SrHfBr2 (P-3m1) by DFT (PBEsol) => volumetric mass density 7.500 g/cm^3, mean nearest-neighbour distance 2.920 Å, a 3.471 Å, lattice parameter c 9.038 Å, average of the 3 shortest interatomic distances from the Br site 2.813 Å
TaCrCN (P3m1) by SevenNet-0 (machine-learned potential) => formation energy -0.37 eV/atom